Calculated properties

PBEsol on HSE06 geometries run on alpha-GaN, (Mn_Ga–N_i) defect complex, charge -1, spin 2, about Cs symmetry, nucleus: Ga with 4 N at 1.91 to 1.97 Å, 3.26 Å from the atom with the most spin (remark: the isotropic part lacks core polarization) finished: Fermi contact term for ⁶⁹Ga = 11.4 MHz, Ga-69 dipolar hyperfine constant A_dip (A∥ = A_iso + 2A_dip) = 0.78 MHz